First-principles data

We ran DFT-r2SCAN on Mo2NiIr [Pmm2] (remark: metallic, and in good metals electrons carry most of the heat) and found that its κ_e (Wiedemann–Franz, 300 K) is 43 W m⁻¹ K⁻¹, its Pugh ratio (K/G) is 2.14, its speed of sound (longitudinal) is 5.99 km/s, its shear sound velocity is 3.21 km/s, its mean acoustic wave velocity is 3.59 km/s, its Debye temperature θ_D is 444 K and its minimum lattice thermal conductivity κ_min is 1.2 W m⁻¹ K⁻¹.